| Compound | Space group | System | Functional | Emission linewidth at 300 K for hole capture by the 0 charge state [eV] |
|---|---|---|---|---|
| Lu₃O₆Sc | R-3, no. 148 | Zr dopant on a Lu site | r2SCAN with HSE06 band edges | 0.64 |